Calculated properties

V2Sn2S7Se (space group P3m1) (+2% uniaxial strain along [11-20]) was studied in PBE+D3(BJ), where its strain averaged over the two transverse directions equals -0.767 %. Within SevenNet-0+D3(BJ) (machine-learned potential), tetragonal ordered HgCl0.5I0.5 (space group I4mm) (+2% uniaxial deformation along [110]) (remark: without LO-TO splitting) is found to have a highest Γ-point phonon frequency of 233 cm^-1. W4Se5Te3 (space group Pm) was studied in rev-vdW-DF2, where its calculated direct band gap equals 0.928 eV. Within GGA-PBEsol, tetragonal intermetallic LaMnZn2 (space group P4/mmm) (-2% uniaxial deformation along [100]) is found to have a net magnetic moment μ of 0.8 Bohr magnetons per atom. Within DFT-LDA, monoclinic SnTiS2Te2 (space group Pm) is found to have an E_f of -0.7 eV per atom. Within r²SCANh, orthorhombic ordered Hf0.5Ti0.5O2 (space group Pmmm) is found to have a calculated bandgap energy of 3.1 eV. Experimentally, Hf0.5Ti0.5O2 (orthorhombic, Pbcn) has an optical gap of 3.42 eV (film, annealed, indirect allowed transition, XPS Hf:Ti 0.38:0.62, optical absorption). Ga6Se5S (space group Cm) was studied in r²SCAN+rVV10, where its m_h* (harmonic average over directions) equals 0.283 m_0. rhombohedral ZnHgSSe (space group R3m) (+2% uniaxial deformation along [11-20]) was studied in MACE-MPA-0 (machine-learned potential), where its E(ε) − E(0) equals 1.590 meV/atom and its uniaxial stress (tension positive) equals 1.004 GPa. trigonal MgZnSSe (space group P3m1) ((0001) in-plane biaxial strain of -1.5%) was studied in GGA-PBE, where its cell parameter a equals 3.973 Å, its unit-cell edge length c equals 6.708 Å, its mass density equals 3.635 g/cc, its average nearest-neighbor distance equals 2.440 Å, its shortest Se–neighbor distance in the first coordination shell equals 2.473 Å and its distance from Se to its farthest first-shell neighbor equals 2.513 Å. Within HSE06@PBE, a two-dimensional crystal of hafnium zirconium sulfide (HfZr2S6) (uniaxial ΔL/L_0 = +1.5% along the in-plane direction orthogonal to a shortest lattice vector) is found to have a calculated bandgap energy of 2.1 eV. A two-dimensional crystal of molybdenum niobium vanadium sulfide (Mo3Nb2VS12) (+3% in-plane biaxial strain) was studied in GGA-PBEsol, where its electronic density of states near the Fermi level (within about 0.2 eV) equals 0.428 states/eV per atom. monoclinic NaOH (space group P21/m) (+1.5% uniaxial strain along [010]) was studied in HSE06 hybrid DFT, where its calculated bandgap energy equals 4.8 eV. orthorhombic yttrium niobium oxide (YNbO4) (space group Cmmm) was studied in GGA-PBE, where its mass density equals 5.051 g/cc, its average nearest-neighbor distance equals 2.034 Å, its cell parameter a equals 6.946 Å, its b equals 7.175 Å, its unit-cell edge length c equals 3.243 Å and its average of the 6 shortest interatomic distances from the Y site equals 2.253 Å. When YNbO4 (β-fergusonite, C2/c) is measured, the density is 5.57 g/cm³ (calculated from cell). rhombohedral intermetallic Fe4Co (space group R-3m) was studied in rSCAN (remark: doubtful), where its electronic density of states near the Fermi level (within about 0.2 eV) equals 1.598 states/eV per atom. Within SevenNet-0 (machine-learned potential), AuNiIn (space group P63/mmc) is found to have a frequency of the lowest Γ-point optical mode (negative values denote imaginary frequencies) of -35.67 cm^-1. Within GGA-PBE, tetragonal intermetallic AgCuIn4 (space group I422) (remark: doubtful: the k-mesh, or the interpolation on it, may be too coarse) is found to have an electronic density of states near the Fermi level (within about 0.2 eV) of 0.386 states/eV per atom.